Calculated properties

compound & system & theory & remark & result \\
\hline
OH adsorbed at the bare (001) face of monoclinic WO$_{3}$ & molecular adsorption, coverage 0.92 nm⁻² & ωB97M-V//r²SCAN+rVV10 & not checked against measurements & adsorption energy (negative if bound) -0.83 eV \\
SiCl$_{4}$ adsorbate on Si-terminated Mo$_{3}$Si(110) bearing 14.8 F atoms nm⁻² & periodic surface cell of 1.35 square nanometres & RPBE//rev-vdW-DF2 & the same calculation in rev-vdW-DF2 missed its lab check on clean surfaces; the surface itself rearranges; the layer has a lower arrangement that the search missed; may include a further rebuilding of the surface & adsorption energy (negative if bound) 0.21 eV; change in adsorption energy from the clean surface (positive if weaker) -0.09 eV \\
CF4 adsorbed on hydroxylated wurtzite ZnO(0001), with 5.6 bridging OH per nm² & coverage 0.92 per nm², intact & rev-vdW-DF2//r²SCAN+rVV10 & not checked against measurements; the slab has an unscreened polarization field & adsorption energy (negative if bound) -0.17 eV \\
SiHMe3 adsorbed on GaN(0001), with NH2 on three in four of the top Ga atoms and NH3 on the rest & coverage 0.95 per nm², intact & HSE06-D3//r²SCAN+rVV10 & not checked against measurements; the slab has an unscreened polarization field & adsorption energy (negative if bound) -0.41 eV \\
HI adsorbed on the Ru(0001) surface precovered with 6.9 × 10^14 CH$_{3}$/cm² & periodic surface cell of 1.02 square nanometres & r²SCAN+rVV10//rev-vdW-DF2 & the same calculation in rev-vdW-DF2 missed its lab check on clean surfaces & adsorption energy (negative if bound) -0.26 eV \\
ScCl$_{3}$ on Al/Sc-terminated Al$_{3}$Sc(111) in the presence of preadsorbed C$_{2}$H$_{5}$ (5.2 × 10¹⁴ cm⁻²) & periodic surface cell of 1.16 square nanometres & r²SCAN+rVV10//rev-vdW-DF2 & the same calculation in rev-vdW-DF2 missed its lab check on clean surfaces & adsorption energy (negative if bound) -1.35 eV \\
SiClF$_{3}$ adsorbed on the F-precovered (9.6 nm⁻²), Si-terminated (112) surface of tetragonal WSi$_{2}$ & periodic surface cell of 1.24 square nanometres & rev-vdW-DF2 & this method missed its lab check on clean surfaces; the surface itself rearranges; may include a further rebuilding of the surface & adsorption energy (negative if bound) -0.37 eV; change in adsorption energy from the clean surface (positive if weaker) -0.09 eV \\
CF$_{2}$ adsorbed on Co(0001) precovered with 1 ML H in fcc hollows & molecular adsorption, coverage 1.19 nm⁻² & rev-vdW-DF2 & not checked against measurements; at best metastable, as a reacted form is lower in r2SCAN+rVV10 & adsorption energy (negative if bound) -1.39 eV \\
CoCp(CO)2 adsorbed on bare bixbyite In2O3(111) & molecular adsorption, coverage 0.56 nm⁻² & rev-vdW-DF2//r²SCAN+rVV10 & not checked against measurements & adsorption energy (negative if bound) -0.98 eV \\
SiH$_{4}$* on Si-terminated RhSi(011) (MnP prototype, b < a < c) at a preadsorbed Si coverage of 12.6 nm⁻² & periodic surface cell of 1.58 square nanometres & r²SCAN+rVV10//rev-vdW-DF2 & the same calculation in rev-vdW-DF2 missed its lab check on clean surfaces; the search may have missed a lower arrangement of the layer & adsorption energy (negative if bound) -0.26 eV \\
H$_{2}$O adsorbed on the Rh(211) surface precovered with 2.8 × 10^14 CH$_{2}$CHCH$_{2}$/cm² & periodic surface cell of 1.07 square nanometres & RPBE//rev-vdW-DF2 & the same calculation in rev-vdW-DF2 missed its lab check on clean surfaces & adsorption energy (negative if bound) 0.10 eV; change in adsorption energy from the clean surface (positive if weaker) 0.33 eV \\
WF$_{6}$ on unpassivated Ge(111) (2×2) with adatoms and rest atoms & molecular adsorption, coverage 0.60 nm⁻² & HSE06-D3//r²SCAN+rVV10 & the same calculation in r2SCAN+rVV10 missed its lab check & adsorption energy (negative if bound) -0.71 eV \\